Calculated properties

We ran HSE06 (CP2K, on a learned potential's structure, mesh: 2) on one sulfur atom migrating via Si⁰–Si⁺¹–O at the model D interface between SiO2 and (110) silicon (entry 57, with a 2.41 Å Si–Si bond and a 152° Si–O–Si angle) and found that its energy change in the hop is 2.69 eV and its migration barrier is 3.31 eV.
We ran PET-MAD (a learned potential) on B hopping along Si⁰-Si²⁺-O at a Si(001)/SiO2 interface, model B (entry 70: Si-Si 2.42 Å, Si-O-Si 168°) and found that its energy change in the hop is -0.880 eV and its migration barrier is 1.69 eV.
When O hopping along CH2(for O)-Ge(for Si⁴⁺)-O in amorphous SiO2, model B (around 1: Si-O-Si 117° and 130°) at -2.1% strain is calculated with PET-MAD (a learned potential), the energy change in the hop is 3.13 eV and the migration barrier is 4.36 eV.
We ran PET-MAD (a learned potential) on phosphorus diffusion via Si¹⁺–O–Si²⁺ at a rough SiO2/Si(001) interface (across 19, ∠Si–O–Si = 146°) and found that its energy change in the hop is 0.607 eV and its migration barrier is 0.629 eV.
When O hopping along O-Ge(for Si⁴⁺)-O in amorphous SiO2 with an oxygen vacancy (around 6: Si-O-Si 118° and 123°) at -1.0% strain is calculated with PET-MAD (a learned potential), the energy change in the hop is -1.50 eV and the migration barrier is 0.891 eV.
We ran r²SCAN (VASP, relaxed) on the Na jump across Si(II)-O-Si(IV) bridge no. 15 (bond angle 142°) in model A of the SiO2/Si(001) interface with total charge +1 and found that its energy change in the hop is 0.981 eV and its migration barrier is 1.30 eV.
When Si diffusion across the Si²⁺-O-Si²⁺ bridge with its first Si²⁺ replaced by Ge at the SiO2/Si(001) interface (model A, site 10, Si-O-Si bond angle 139°, strain +2.0%) is calculated with HSE06, the energy change in the hop is 0.851 eV and the migration barrier is 1.93 eV.
When C hopping along C(for Si³⁺)-C(for O)-C(for Si⁴⁺) at a Si(111)/SiO2 interface, model A (across 40: Si-O-Si 159°) at -2.0% strain is calculated with PET-MAD (a learned potential), the energy change in the hop is 1.06 eV and the migration barrier is 2.18 eV.
When the oxygen jump along the Si²⁺–O–Si⁴⁺ bridge (across 28, Si–O–Si angle of 167°) with the bridging oxygen replaced by CH2 at a thick SiO2/Si(001) interface (model F) is calculated with HSE06 (VASP, on a learned potential's structure), the energy change in the hop is -0.0993 eV and the migration barrier is 2.86 eV.
We ran PET-MAD (a learned potential) on Si hopping along Si⁰-C(for Si³⁺)-O at a Si(111)/SiO2 interface, model A (entry 46: Si-Si 2.34 Å, Si-O-Si 142°) at +1.4% strain and found that its energy change in the hop is -0.828 eV and its migration barrier is 0 eV.
We ran PET-MAD (a learned potential) on Ca diffusing along the O-Si(IV)-O linkage in vitreous SiO2 (model A, around site 1, Si-O-Si bridging angles 119° and 138°) and found that its energy change in the hop is -0.00317 eV and its migration barrier is 0.649 eV.
When Si hopping along O-Si⁴⁺-O at a Si(001)/SiO2 interface, model A (around 4: Si-O-Si 126° and 162°) is calculated with r²SCAN (VASP, on a learned potential's structure), the energy change in the hop is -0.254 eV and the migration barrier is 1.65 eV.
We ran HSE06 (VASP, on a learned potential's structure) on Ge hopping along O-Si⁴⁺-O in amorphous SiO2, model A (around 79: Si-O-Si 137° and 138°) and found that its energy change in the hop is -0.0236 eV and its migration barrier is 1.27 eV.
When Al hopping along Si¹⁺-Si³⁺-O at a rough Si(001)/SiO2 interface (entry 5: Si-Si 2.34 Å, Si-O-Si 128°) with charge +2 is calculated with PET-MAD (a learned potential), the energy change in the hop is -1.47 eV and the migration barrier is 0.0786 eV.
When O hopping along Si⁰-Si²⁺-O at a Si(001)/SiO2 interface, model B (entry 33: Si-Si 2.37 Å, Si-O-Si 143°) at +5.0% strain is calculated with PET-MAD (a learned potential), the energy change in the hop is 5.18 eV and the migration barrier is 5.18 eV.
When Se hopping along Si⁴⁺-N(for O)-Si⁴⁺ in amorphous SiO2, model B (across 2: Si-O-Si 117°) is calculated with PET-MAD (a learned potential), the energy change in the hop is -0.0357 eV and the migration barrier is 0.174 eV.